Crystal & Symmetry & Theory & Result \\
\hline
CaSrO$_{2}$ & P4/mmm & DFT-PBEsol & Γ-point frequency of the computational cell's topmost phonon branch 378.4 cm⁻¹; ΔH$_{mix}$ relative to SrO (Fm$\bar{3}$m) and CaO (Fm$\bar{3}$m) 50.68 meV per atom \\
Sr$_{4}$Cl$_{7}$F & P$\bar{4}$3m & vdW-DF-C09 & Γ-point frequency of the computational cell's topmost phonon branch 223.5 cm⁻¹ \\
Sr$_{2}$ClF$_{3}$ & Pn$\bar{3}$m & DFT-PBEsol & Γ-point frequency of the computational cell's topmost phonon branch 306.5 cm⁻¹ \\
Zn4Se3O & P-43m & DFT-PBEsol & Γ-point frequency of the computational cell's topmost phonon branch 368.0 cm⁻¹; ΔH$_{mix}$ relative to ZnSe (F$\bar{4}$3m) and ZnO (F$\bar{4}$3m) 108.7 meV per atom \\